Relaxed structures from a DFT study of the gas-phase ligand exchange MoOCl4 + Ga(CH3)3 → MoO(CH3)Cl3 + Ga(CH3)2Cl

They can include metastable forms and fragments. Learned potentials proposed many of the starting structures.

The products' complex (3 C, 4 Cl, 1 Ga, 9 H, 1 Mo and 1 O atoms, singlet), relaxed in ωB97X-D3(BJ):
19
pbc="F F F"
Mo -1.952 -0.044 1.308
Cl -3.437 1.628 1.365
Cl 0.061 -1.481 0.788
Cl -0.553 0.513 3.014
Cl -0.503 1.715 -0.088
O -2.794 -1.265 1.993
Ga 1.317 0.28 -0.254
C -2.271 -0.817 -0.643
H -2.33 -1.91 -0.636
H -1.563 -0.45 -1.389
H -3.273 -0.377 -0.801
C 2.658 0.826 1.051
H 3.404 0.029 1.197
H 3.185 1.729 0.704
H 2.187 1.047 2.018
C 1.443 -0.274 -2.125
H 2.139 -1.121 -2.232
H 0.465 -0.584 -2.523
H 1.817 0.555 -2.746
